Computed values

TASK on r²SCAN+rVV10 geometries run on (001)-oriented polar orthorhombic HfO2 (space group Pca2_1) between short-circuited titanium-terminated TiN(111) electrodes, thickness: 8 cation planes, electrodes: TiN (B1) strained to the film, model: abrupt single-domain, P reference: cubic fluorite (remark: not checked against measurements) finished: out-of-plane electric field in the film (negative if it opposes the polarization) = -0.1 MV/cm
hybrid DFT (HSE06) run on oxygen interstitial (O_i) in a-In-Ga-Zn-O with In:Ga:Zn = 1:1:2, peroxo site, q = 0 geometry: d(O–Ga) = 1.89 and 1.97 Å, d(O′–Zn) = 2.10 Å, d(O′–In) = 2.14 Å (remark: a learned potential made the glass; not checked against measurements, and a related check on crystals missed; the RPA puts such levels lower in energy; one site in one model; includes a lasting rearrangement of the glass) finished: transition level below conduction band (0/-2) = 1.10 eV
DFT (r2SCAN) run on amorphous form of InGaZnO4, In atom (neighbours O at 2.05, 2.09, 2.24 and 2.34 Å; H at 1.75 Å; nearest metal In at 3.17 Å; 1.75 Å from the defect) at an O vacancy holding two H (charge 0; as two H on metals; the missing O was bonded to 2 In and 1 Zn; nearest metals In at 2.0 Å, In at 2.4 Å, Zn at 3.2 Å, Ga at 3.3 Å and Ga at 3.6 Å) (remark: not checked against measurements; a learned potential made the glass; with the core hole its sign may differ) finished: initial-state In 1s binding-energy shift (relative to its element's mean in the defect-free film) = 0.34 eV, initial-state In 1s binding-energy shift (relative to the same atom without the defect) = 0.47 eV
PBEsol ΔSCF on HSE06 geometries run on Si3N4 on polar Al0.25Ga0.75N surfaces, Si atom (bonded to 4 N at 1.65 to 1.77 Å; 3.1 Å from the defect's centre; 2.8 Å into the amorphous Si3N4 from the interface at the metal face (0001) of Al0.25Ga0.75N) at interstitial H (charge +1; 1.5 Å into the amorphous Si3N4 from the interface at the metal face (0001) of Al0.25Ga0.75N) in a stack (remark: atoms' shifts narrowly missed their lab check; one small model of the interface; the frozen core made Si's shifts 12% too large in test molecules) finished: core-level Si 2p binding-energy shift (relative to the same atom without the defect) = 0.34 eV, initial-state part of the Si 2p shift (relative to the same atom without the defect) = 0.34 eV, final-state (screening) part of the Si 2p shift (relative to the same atom without the defect) = 0.00 eV
transition-state theory on rev-vdW-DF2//r²SCAN+rVV10 run on clean (111) surface of copper, reaction SiMe3(NEt2) → SiMe3* + NEt2* (SiMe3(NEt2) = (diethylamino)trimethylsilane), 10 Pa gas pressure, 0.88 nm² cell (remark: this method missed its lab check on sticking probabilities; crowded by its periodic images; the product can fall back, so it assumes a further step that takes 1 s; with estimated vibrations) finished: log10 of the net rate per site in s⁻¹, ignoring competing reactions (150 °C) = -16.0, log10 of the net rate per site in s⁻¹, ignoring competing reactions (250 °C) = -13.1, log10 of the net rate per site in s⁻¹, ignoring competing reactions (350 °C) = -12.1, log10 of the net rate per site in s⁻¹, ignoring competing reactions (450 °C) = -12.3
PBEsol on rescaled r²SCAN geometries run on single F atom inserted into amorphous Ta36Si14N50, average over simulation cells, zero-point energy not included (remark: not checked against measurements; a cell of the glass isn't fully settled; a learned potential made the glass) finished: solution energy at the most stable site (per atom, from F2 gas) = -3.75 eV
harmonic transition-state theory on rev-vdW-DF2 run on the reaction CH3CH2OH* + Cl* → CH3CH2O* + HCl* on W(110) (remark: this method missed its lab check on barriers; a lower path, on which other bonds change too, may exist) finished: log10 of the forward rate constant in s⁻¹ (200 °C, per site at unit coverages) = 0.6, log10 of the forward rate constant in s⁻¹ (300 °C, per site at unit coverages) = 3.0, log10 of the forward rate constant in s⁻¹ (400 °C, per site at unit coverages) = 4.6, log10 of the backward rate constant in s⁻¹ (300 °C, per site at unit coverages) = 8.8
r²SCAN+rVV10 run on gadolinium- and cerium-doped Pca2_1 HfO2 with the two dopants on 12.5% and 6.25% of the cation sites respectively and 3.12% of the O sites vacant for charge compensation, stress-free, Hf26Gd4Ce2O62 SQS supercell, one configuration (remark: the polar phase is strongly distorted) finished: effective coordination number of O = 3.4, mean bond length of O = 2.154 Å
ωB97M-V without VV10//ωB97X-D3(BJ) run on gaseous Ni(EtCp)2, name: bis(ethylcyclopentadienyl)nickel finished: dipole moment = 0.47 D
r²SCAN+rVV10//rev-vdW-DF2 run on Mo2N(001) slab (β phase, Mo/N termination) with H2O adsorbed (remark: the same calculation in rev-vdW-DF2 missed its lab check on binding energies) finished: harmonic free energy of adsorption at 10 Pa (200 °C) = 0.18 eV, harmonic free energy of adsorption at 10 Pa (300 °C) = 0.39 eV, harmonic free energy of adsorption at 10 Pa (400 °C) = 0.60 eV
hybrid DFT (HSE06) run on regular Al-O bond near the interface of amorphous Al2O3 on β-Ga2O3(-201), 1.7 Å into the amorphous Al2O3 from interface 1, total charge 0, reaction: among the atoms of Al-O + H2, a step that breaks Al-O and forms Al-H (remark: one path at one site in one model; a more direct path may be much lower; an end point may not be fully relaxed; not checked against measurements) finished: reverse barrier = 0.42 eV
non-spin-polarized r²SCAN+rVV10//rev-vdW-DF2 in VASP run on surface reaction MoCl5(a) → MoCl4(a) + Cl(a) over Mo5Si3(110) (remark: the same calculation in rev-vdW-DF2 missed its lab check; these minima needn't be the lowest) finished: forward barrier from the local minimum just before the transition state = 0.131 eV, reverse barrier from the local minimum just after the transition state = 0.310 eV
r²SCAN+rVV10 run on vacuum-separated HfO2 (011) slab containing 7 cation planes and constructed from the nonpolar orthorhombic structure (space group Pbcn), pristine surface, indexed using lattice parameters 4.9, 5.7 and 5.2 Å (remark: not checked against measurements) finished: mean bond length in cation layer 1 (counted from the surface, mean of both faces) = 2.010 Å, mean bond length in cation layer 2 (counted from the surface, mean of both faces) = 2.059 Å, mean bond length in cation layer 3 (counted from the surface, mean of both faces) = 2.084 Å, mean bond length in cation layer 4 (counted from the surface, mean of both faces) = 2.076 Å
r²SCAN-D4//ωB97X-D3(BJ) run on BBr3 + AlH3 → BHBr2 + AlH2Br (gas-phase ligand exchange) (remark: not checked against measurements) finished: transition-state enthalpy at 298 K (relative to the separated reactants, singlet path, step 2 of 2) = -116.3 kJ/mol
transition-state theory on RPBE//r²SCAN+rVV10 run on H-covered 4H-SiC(000-1), reaction SiCl2(g) + H* → SiHCl2* (insertion in a surface bond) at a surface C atom, 0.98 nm² cell (remark: not checked against measurements) finished: log10 of the rate of crossing the barrier in s⁻¹ (from the gas at 1 Torr, per free site, 1100 °C) = -6.3, log10 of the rate of crossing the barrier in s⁻¹ (from the gas at 1 Torr, per free site, 1350 °C) = -4.9, log10 of the rate of crossing the barrier in s⁻¹ (from the gas at 1 Torr, per free site, 1600 °C) = -3.8
PBEsol on r²SCAN geometries run on substitutional sodium on an tantalum site in a-TaN, averaged over sites (remark: not checked against measurements; a learned potential made the glass) finished: substitution energy (against bulk Na and bulk Ta) = 1.89 eV
r²SCAN-D4//ωB97X-D3(BJ) run on gaseous CuCp(N2), name: (cyclopentadienyl)(dinitrogen)copper (remark: not checked against measurements; a structure keeps a stray imaginary mode) finished: adiabatic ionization energy = 7.68 eV
r²SCAN + spin-orbit coupling + Boltzmann transport with a constant relaxation time run on LiCo6Ge6 (P6/mmm), r2SCAN structure (remark: the same calculation in r2SCAN missed its lab check on Hall coefficients for a constant mean free path; the mean Hall coefficient's sign depends on the scattering that is assumed; so anisotropic that a polycrystal's value can lie far from the mean) finished: ordinary weak-field Hall coefficient at 295 K (negative if electron-like) (field along a) = -1.06 ×10⁻¹⁰ m³/C, ordinary weak-field Hall coefficient at 295 K (negative if electron-like) (field along c) = -10.9 ×10⁻¹⁰ m³/C, ordinary weak-field Hall coefficient at 295 K (negative if electron-like) (averaged over directions) = -4.32 ×10⁻¹⁰ m³/C
HSE06-D3(BJ)//r²SCAN+rVV10 run on amorphous TiO2 surface bearing 4.1 OH groups per nm², 3-hexyne adsorbed, A = 1.46 nm² per cell (remark: not checked against measurements; one patch of a glass that a learned potential made) finished: molecular adsorption energy (negative if bound) = -1.08 eV
DD-RSH-CAM + a hydrogenic model with r²SCAN's band mass run on indium monoarsenide, Ge_In defect (remark: spin-orbit coupling matters here, and is left out; this method missed its lab check) finished: transition level above valence band (+1/0) = 0.53 eV, transition level below conduction band (+1/0) = 0.00 eV
HSE06 ΔSCF on r²SCAN+rVV10 geometries run on hydroxylated β-Ga2O3(010) surface with 5.8 terminal and 5.8 bridging OH groups per nm², surface O atom (bonded to H and Ga, and to Hf of the adsorbate; 0.3 Å below the adsorbate-free surface's top heavy atom) beside the adsorbed product of the step O-H* + Hf(NMe2)4 → O-Hf(NMe2)3* + HNMe2, coverage = 0.73/nm2 (remark: its lab check passed, but had no case like this; the product may have lower forms) finished: core-level O 1s binding energy (from the vacuum level of the adsorbate-free surface, calibrated to one measured line) = 537.16 eV, core-level O 1s binding-energy shift (relative to the substrate's own line) = 1.41 eV
r²SCAN+rVV10 run on AlMe2Cl adsorbed on α-cristobalite SiO2(101) with 4.9 F per nm², molecular adsorption, coverage 0.61 nm⁻² (remark: not checked against measurements) finished: adsorption energy (against half a free [AlMe2Cl]2 molecule) = 0.08 eV
DFT (r2SCAN) run on AlZr3 (Pm-3m), Zr_i defect (remark: not checked against measurements; its lowest form is Zr on Al's site plus Al interstitial) finished: effective formation energy (stoichiometric crystal at 300 °C) = 4.23 eV, binding energy (positive if they attract) (Zr on Al's site and Al interstitial) = 0.48 eV
RPBE-D3//r²SCAN+rVV10 run on MeSH adsorbed on amorphous Si3N4 with 4.3 NH2 and 4.3 NH per nm², molecular adsorption, coverage 0.86 nm⁻² (remark: not checked against measurements; one small patch, and a learned potential made the glass; the surface is metastable, as it has a lower form) finished: adsorption energy (negative if bound) = -0.62 eV
ωB97M(2)//PBE0-D3(BJ) run on the gas-phase reaction Zr(tBu)4 → ZrH(tBu)3 + Me2C=CH2 (remark: not checked against measurements) finished: reaction enthalpy at 298 K = 87.2 kJ/mol
DFT (r2SCAN) run on hafnium zirconate (Pc), V_Zr defect, total magnetic moment 1 μB for q = -3 and 0 μB for q = -4, metastable configuration at q = -4 (remark: one charge is never the lowest (negative U); such values missed their lab check) finished: emission width at 0 K (electron capture at charge -3) = 0.60 eV
DFT (r2SCAN) run on wurtzite GaN (P63mc), interstitial W finished: distance from the W atom to its nearest neighbour, N (charge +5) = 1.79 Å, distance from the W atom to its nearest neighbour, N (charge +4) = 1.79 Å, distance from the W atom to its nearest neighbour, N (charge +2) = 1.97 Å, distance from the W atom to its nearest neighbour, N (charge 0) = 2.03 Å
transition-state theory on HSE06-D3(BJ)//r²SCAN+rVV10 run on H-passivated Si(100)-2×1 with each dimer atom bonded to one H, reaction Si-H* + Ru(cymene)(chd) → Si-Ru(chd)(cymene·H)* (Ru(cymene)(chd) = (1,3-cyclohexadiene)(p-cymene)ruthenium), 10 Pa gas pressure, 1.18 nm² cell (remark: r2SCAN+rVV10 missed its lab check on sticking probabilities; a higher saddle may lie on the way; a lower path may exist; crowded by its periodic images; the product can fall back, so it assumes a further step that takes 1 s; the product is barely a minimum; with estimated vibrations) finished: log10 of the net rate per site in s⁻¹, ignoring competing reactions (150 °C) = -15.7, log10 of the net rate per site in s⁻¹, ignoring competing reactions (250 °C) = -15.5, log10 of the net rate per site in s⁻¹, ignoring competing reactions (350 °C) = -15.3, log10 of the net rate per site in s⁻¹, ignoring competing reactions (450 °C) = -15.2
r²SCAN + a Boltzmann size-effect model run on titanium(III) nitride, (111) single crystal, transport along [10-1], fully diffuse surface scattering (p = 0) (remark: not checked against measurements; its bulk resistivity comes from a calculation that missed its lab check) finished: thin-film resistivity at 295 K (5 nm thick) = 23.4 μΩ cm, thin-film resistivity at 295 K (10 nm thick) = 19.6 μΩ cm, thin-film resistivity at 295 K (20 nm thick) = 17.9 μΩ cm
rev-vdW-DF2 run on Al(CH3)3Cl(a) → Al(CH3)3(a) + Cl(a) on the Ru(0001) facet (remark: this method puts whole depositions too far uphill; a bond is so stretched that an adsorbate may be little more than its pieces) finished: reaction energy (each species adsorbed separately) = 0.27 eV
HSE06-D3//r²SCAN+rVV10 run on Cl2 on a free-standing MoS2 monolayer, molecular adsorption, coverage 0.72 nm⁻² (remark: not checked against measurements) finished: adsorption energy (negative if bound) = -0.30 eV
RPBE on r²SCAN+rVV10 geometries run on (001)-oriented polar orthorhombic Hf0.5Zr0.5O2 (space group Pca2_1) between short-circuited (110)-oriented tungsten electrodes, 8 cation planes thick, ordered alloy, bcc W strained to fit the film, abrupt single-domain model, polarization counted from cubic fluorite, with 1/2 O removed for each outermost cation at its top interface, polarized away from the top interface (remark: the same calculation in HSE06 missed its lab check) finished: electron barrier (interface that the polarization points away from) = 1.44 eV, electron barrier (interface that the polarization points toward) = 1.71 eV, hole barrier (interface that the polarization points away from) = 2.73 eV, hole barrier (interface that the polarization points toward) = 2.45 eV